Computed values

Task: estimate the HSE06 (partly with r2SCAN force constants) + T-matrix and Boltzmann transport result for a K(C) center in 4H-SiC in P63mc, #186 (4H polytype, hexagonal (h) C site, charge +1, 2 unpaired electrons, no free-carrier scattering, averaged over directions) (remark: the same calculation in r2SCAN missed its lab check on dopants that give free carriers; the defect's scattering is probably a little low; leaves out scattering by the defect's spin or reorientation; from a small supercell, whose images affect the defect strongly).
Answer: lattice thermal conductivity at 300 K for a defect concentration of 1 × 10¹⁷ cm⁻³ 467 W/(m K), lattice thermal conductivity (LTC) with 1 × 10^18 defects/cm^3 at T = 300 K 440 W/(m K), phonon thermal conductivity at 300 K and a defect density of 1 × 10¹⁹ cm⁻³ 346 W/(m K) and lattice thermal conductivity κL (300 K, 1e20 defects/cm³) 180 W/(m K)